Calculated properties

We ran HSE06 hybrid DFT on substitutional Ta in diamond-cubic germanium in Fd-3m, #227 (-1 charge state with 2 unpaired e⁻) (remark: from a small supercell, whose images affect the defect strongly) and found that its distance from Ta to Ge (the 4 nearest Ge) is 2.52 Å and its stretching force constant between Ta and Ge (the 4 nearest Ge) is 10.1 eV/Å².